Calculated properties

DFT (PBEsol) predicts that V_Pd^{0} in cubic MoPd12 (space group Im-3) (26-atom cell, Pd-rich) has a ΔE_f of 1.5 eV.
HISS gives the (100) surface of Na3CoO2 (space group P42/mnm) (4.6 Å film) (remark: doubtful: it includes the strain energy of another functional's geometry) a surface formation energy of 0.5 J m⁻².